At the r2SCAN meta-GGA level, Na3MoO7I (P-1) shows a principal EFG component Vzz at the Mo site of 1.89 ×10²¹ V/m², an EFG asymmetry parameter η at the Mo site of 0.50, a modulus of the molybdenum nuclear quadrupole coupling e²Qq/h of 1.01 MHz, a highest nuclear quadrupole resonance frequency of molybdenum of 0.289 MHz, a principal EFG component Vzz at the I site of -56.0 ×10²¹ V/m² and an EFG asymmetry parameter η at the I site of 0.07.